First-principles data

Compound; Case; Functional; Remark; O 1s BE (vs. E_vac of the adsorbate-free surface, one-point calibration to experiment) [eV]; O 1s core-level shift with respect to the substrate line [eV]; Initial-state component of the O 1s binding energy shift with respect to the substrate line [eV]; Final-state component of the O 1s CLS (referenced to the substrate line) [eV]
OH-terminated α-cristobalite SiO2(101) bearing 4.9 single Si–OH groups per square nanometer; "surface O atom (bonded to H and Si, and to Al of the adsorbate; donating an H bond to O; 0.1 Å below the adsorbate-free surface's top heavy atom) beside the adsorbed product of the step O-SiMe3* + AlMe3 → O-AlMe2* + SiMe4 (earlier: SiMe3(NMe2) binds at O-H and loses NMe2 as HNMe2), coverage 0.61 × 10¹⁴ cm⁻²"; r2SCAN ΔSCF on r2SCAN+rVV10 geometries; "its lab check passed, but had no case like this; the product may have lower forms"; 539.77; 1.80; 1.51; 0.29